First-principles data

compound & system & theory & C$_Q$(⁶⁹Ga) [MHz] & Voronoi atomic spin population ρ [electrons] \\
\hline
wurtzite GaN & complex of Al at the Ga position and a vacancy on the Ga sublattice, charge -2, spin 1/2, about C1 symmetry, nucleus: Ga with 4 N at 1.94 to 1.96 Å, 4.74 Å from the atom with the most spin & DD-PBE0 on HSE06 geometries & 3.03 & 0.003 \\